Simulation summary

[r2SCAN meta-GGA] LaCeAl2O6 (I-42m, tetragonal): volume = 10.8 Å³/atom
[r2SCAN meta-GGA] Mo2S5 (P1, triclinic): formation energy = -0.83 eV/atom
[r2SCAN meta-GGA] Fe2IrPd (R-3m, rhombohedral): largest atomic moment = 3.14 μB, magnetisation = 0.00 T, size of the spin polarisation at Fermi level = 0.00 %, lead of parallel spins over the best other order = -65 meV per magnetic atom
[derived from PBEsol and from the RPA on formation and cohesion (on r2SCAN's orbitals)] BaNiC2 (P4/mmm): disagreement between the RPA's formation energy and the functional's = 0.11 eV per atom